Simulation summary

Crystal, Space group, Case, Method, Remark, Result
Np, #129, "biaxial ε∥ = +3%, (001) plane", PBEsol, -, frequency of the lowest Γ-point optical mode (negative values denote imaginary frequencies) 54.14 cm-1
Co₇CuNi₂, #156, -, PBEsol, -, net magnetic moment μ 1.25 μB/atom
Cd₄Zn₂Se₅Te, #156, -, PBE0, -, V/N 27.9 Å^3/atom
Ti₃PtB₄, #47, in the V₃PtB₄ lattice, r²SCAN, -, mean nearest-neighbour distance 2.004 Å; average distance from the Ti site to the atoms in its nearest-neighbour shell 2.292 Å
PdAuSn₆, #148, -, HSE06, -, V/N 24.7 Å^3/atom
Mg2GeO4, I4/mmm, -, MS0, -, hole effective mass mh* harmonically averaged over directions 1.245 m0; median photon energy of the optical transitions 11.37 eV
InGaNAs, #8, -, PBEsol, -, formation energy -0.06 eV atom⁻¹
TiTaNiGa₅, #123, in the TiTaNiAl₅ lattice, TM, -, net magnetic moment μ 0.13 μB/atom
CaNi₂As₂, #129, -, PBEsol+DMFT, -, largest persistent d-electron local moment in the paramagnet 0.104 μB; largest instantaneous d-electron local moment 0.982 μB; quasiparticle mass enhancement factor m*/mb 1.312
CrTe2, Pnnm, -1% biaxial strain in the (001) plane, MACE-MPA-0 (machine-learned potential), not the ground state, strain energy per atom 1.779 meV atom⁻¹; mean biaxial stress (tension positive) -1.116 GPa
Y₃Au₂Ag₃, #189, -, MS-PBEl, doubtful: it includes the strain energy of another functional's geometry, formation energy -0.63 eV atom⁻¹
Sr₂CoGe, #160, -, MACE-MPA-0 (machine-learned potential), without LO-TO splitting, highest Γ-point phonon frequency 204 cm-1
Fe₄Ir, #87, -, MS1, -, net magnetic moment μ 2.12 μB/atom
LiLuO2, I41/amd, -, MACE-MPA-0 (machine-learned potential), -, V/N 11.8 Å^3/atom
NaGaCl3Br, Cm, -1.2% uniaxial strain along [010], r²SCAN, -, me* 0.65 m0
CoNi, #166, -, HSE06, -, computed energy gap 0.00 eV
AuSbO₂, #194, -, MACE-MPA-0 (machine-learned potential), -, formation energy -0.74 eV atom⁻¹
C₁₄H₁₄N₄O₆, #2, uniaxial strain ∥ [010]: -1.2%, rVV10, -, "strain energy per atom 0.060 meV atom⁻¹; uniaxial stress (+ tensile, − compressive) -0.174 GPa"
Sn₂SeTe, #31, -, HSE06, -, computed direct band gap 1.169 eV
Cs₃K₂AgSb₂, #166, "biaxial ε∥ = -3.6%, (10-10) plane", GW (G0W0 from r²SCAN), -, computed energy gap 2.11 eV
MoIrCo₅Al, #38, "biaxial ε∥ = -1%, (100) plane", r²SCAN, -, lattice parameter a 4.128 Å; unit-cell edge length b 5.053 Å; lattice parameter c 8.800 Å; crystal density 11.04 g/cc; mean nearest-neighbour distance 2.455 Å; shortest center-to-vertex distance in the Mo coordination polyhedron 2.436 Å
C26H18N4Ni, Cmc21, at 3 GPa, r²SCAN, -, computed direct band gap 1.333 eV
SnGeSSe, Pm, +1.5% shear strain between [100] and [001], GLLB-SC, -, hole effective mass mh* harmonically averaged over directions 0.845 m0
Ca4CdSn2, R-3m, -, HSE06, -, electronic DOS in a window of about ±0.2 eV centered on the Fermi energy 0.119 states/eV per atom
Bi3InS6, R3m, at 1 GPa, LDA, -, computed direct band gap 0.446 eV
Ir₇Al, #225, -, r²SCAN, -, lattice parameter a 7.683 Å; crystal density 20.10 g/cc; mean nearest-neighbour distance 2.716 Å
1T-HfTe₂, -, -, SCAN+rVV10, -, electronic DOS in a window of about ±0.2 eV centered on the Fermi energy 0.201 states/eV per atom; mean Fermi speed 3.903 10⁵ m/s
VNi₂Si₂, #139, -, r²SCAN, -, formation energy -0.42 eV atom⁻¹
V₄Mo₃Co, #123, -, PET-OMat-S (machine-learned potential), -, frequency of the lowest Γ-point optical mode (negative values denote imaginary frequencies) 65.45 cm-1
UNiBi2, P4/nmm, -, PBEsol, not the ground state, V/N 22.5 Å^3/atom
TiNiZn₅, #123, "biaxial ε∥ = +1.6%, (001) plane", PBEsol, -, electronic DOS in a window of about ±0.2 eV centered on the Fermi energy 0.419 states/eV per atom; mean biaxial stress (tension positive) 1.267 GPa
Zr3SSe2Te3, P3m1, -, r²SCAN+rVV10, -, formation energy -1.35 eV atom⁻¹